Q: What does r2SCAN give for Mo incorporated on the W sublattice in TiWAl6 in P4/mmm, no. 123 (1/4 substitution)?
A: The density of electronic states g(E) within roughly 0.4 eV on either side of the Fermi level is 0.279 states/eV per atom.